Computed values

crystal & symmetry & theory & atomic volume [Å^3/atom] \\
\hline
BiCuLaAs & P4/nmm & DFT (PBEsol) & 23.0 \\